First-principles data

transition state for S penetration into the Si-terminated TaSi2(10-12) surface, sulfur coverage 1.0 nm⁻², connecting the most favorable sites on the surface and at most 2.15 Å beneath it | rev-vdW-DF2 | vibrational frequency of S in the fixed host (lower of two modes across the path) 247 cm⁻¹ | vibrational frequency of S in the fixed host (higher of two modes across the path) 429 cm⁻¹
an extra S atom in amorphous Ta4N5, in one cell, at the most stable site, with nearby atoms Ta 2.44, Ta 2.51, Ta 2.59, Ta 2.69, N 2.78, Ta 3.07 Å away | r²SCAN (remark: a most stable site has a host atom moved to another place, and a lower one may have been missed; a learned potential made the glass) | vibrational frequency of S in the fixed host (lowest of three modes) 238 cm⁻¹ | vibrational frequency of S in the fixed host (middle of three modes) 292 cm⁻¹ | vibrational frequency of S in the fixed host (highest of three modes) 376 cm⁻¹